The reaction O-H* + ReF6 → O-ReF5* + HF (first ligand exchange) on hydroxylated α-cristobalite SiO2(101) with 4.9 single silanols per nm² (periodic surface cell, 1.63 nm²) was studied in transition-state theory on HSE06-D3(BJ)//r2SCAN+rVV10 with a ωB97M-V cluster correction (remark: r2SCAN+rVV10 missed its lab check on barriers), where its log10 of the number of barrier crossings per second per free site from the gas at 1 Torr, 100 °C equals -3.4, its log10 of the number of barrier crossings per second per free site from the gas at 1 Torr, 200 °C equals -2.8, its log10 of the number of barrier crossings per second per free site from the gas at 1 Torr, 300 °C equals -2.3, its log10 of the number of barrier crossings per second per free site from the gas at 1 Torr, 400 °C equals -2.0, its log10 of the surface reaction rate constant in s⁻¹, starting from the adsorbed state, at 100 °C equals 3.7 and its log10 of the surface reaction rate constant in s⁻¹, starting from the adsorbed state, at 200 °C equals 5.2.
Within transition-state theory on RPBE//r2SCAN+rVV10, the reaction N-H* + TiF4 → N-TiF3* + HF (first ligand exchange) on β-Si3N4(0001) terminated with 6.0 NH2 and 6.0 NH groups per nm² (slab area 1.50 nm² per cell) (remark: r2SCAN+rVV10 missed its lab check on barriers; the products lie above the transition state) is found to have a log10 of the number of barrier crossings per second per free site from the gas at 1 Torr and 200 °C of -9.0, a log10 of the number of barrier crossings per second per free site from the gas at 1 Torr and 300 °C of -7.2 and a log10 of the number of barrier crossings per second per free site from the gas at 1 Torr and 400 °C of -5.8.
The etch step (*Ge)2(*GeF)GeF + MeOH(g) → (*Ge)2(*GeF)Ge(OCH3) + HF(g) (MeOH replacing F) on (100) germanium with a 2×1 dimer reconstruction and every dimer atom singly F-terminated (supercell cross-section 1.28 nm²) was studied in transition-state theory on HSE06-D3(BJ)//r2SCAN+rVV10 (remark: r2SCAN+rVV10 missed its lab check on barriers; the products lie above the transition state), where its decadic logarithm of the barrier-crossing frequency per vacant site in s⁻¹ from the gas at 1 Torr and 25 °C equals 3.8, its decadic logarithm of the barrier-crossing frequency per vacant site in s⁻¹ from the gas at 1 Torr and 250 °C equals 2.7, its decadic logarithm of the barrier-crossing frequency per vacant site in s⁻¹ from the gas at 1 Torr and 600 °C equals 2.3, its log10 k (k in s⁻¹, reaction from the adsorbed state, 25 °C) equals 5.0, its log10 k (k in s⁻¹, reaction from the adsorbed state, 250 °C) equals 8.0 and its log10 k (k in s⁻¹, reaction from the adsorbed state, 600 °C) equals 9.6.